First-principles data

With DFT-HSE06, we obtain for a substitutional boron impurity at the magnesium site next to a substitutional scandium impurity at the magnesium site (B_Mg–Sc_Mg) in rock-salt MgO (charge +1, spin 1/2, about Cs symmetry, nucleus: Mg with 6 O at 2.04 to 2.12 Å and 1 B at 2.53 Å, 2.53 Å from the atom with the most spin) a ²⁵Mg quadrupolar coupling constant C_Q of -1.53 MHz, an asymmetry parameter of the electric-field-gradient (EFG) tensor of 0.38, an atomic spin population (Voronoi partitioning) of 0.006 electrons and a s-orbital spin population in the atom's PAW sphere of 0.002 electrons.
Calculations on a substitutional magnesium impurity at the aluminum site next to an oxygen-site vacancy (Mg_Al–V_O) in theta-Al2O3 (charge 0, spin 1/2, on the O site with 3 Al at a mean 1.83 Å and the Al site with 6 O at a mean 1.93 Å, about C1 symmetry, nucleus: Mg with 5 O at 1.95 to 2.10 Å, part of the defect, 3.33 Å from the atom with the most spin) with DD-PBE0 on HSE06 geometries (remark: this charge is never the stable one) yield a ²⁵Mg quadrupolar coupling constant C_Q of 13.4 MHz and an atomic spin population (Voronoi partitioning) of 0.111 electrons.
Calculations on Mg on Ga's site next to Mg on Ga's site in β-Ga2O3 (C2/m) (charge +1, spin 3/2, on the Ga site with 6 O at a mean 2.00 Å and the Ga site with 6 O at a mean 2.00 Å, about C1 symmetry, nucleus: Mg with 6 O at 1.97 to 2.15 Å, part of the defect, 2.15 Å from the atom with the most spin) with r²SCAN on HSE06 geometries yield a ²⁵Mg quadrupolar coupling constant C_Q of -9.09 MHz and an atomic spin population (Voronoi partitioning) of -0.009 electrons.
With PBEsol on HSE06 geometries, we obtain for a substitutional magnesium impurity at the gallium site next to a phosphorus-site vacancy (Mg_Ga–V_P) in zinc-blende GaP (charge +1, spin 1/2, about C3v symmetry, nucleus: Mg with 3 P at 2.46 Å, part of the defect, 3.95 Å from the atom with the most spin) (remark: this charge is never the stable one) a ²⁵Mg quadrupolar coupling constant C_Q of 17.1 MHz and an atomic spin population (Voronoi partitioning) of 0.131 electrons.